Computed values

## Cd2HgZn3S6 [P3m1], +1% biaxial strain in the (10-10) plane
GLLB-SC results
calculated Eg: 1.80 eV

## Cd2HgSTe2 [I-4m2]
Stillinger-Weber (force field) results
lowest ω_opt(Γ) (< 0 if imaginary): 55.31 cm⁻¹

## GdScO2 [R-3m], at 8 GPa
r²SCAN results
atomic volume: 16.4 A^3/atom

## SbNO [Cc]
evGW0@r2SCAN results
calculated Eg (direct): 3.670 eV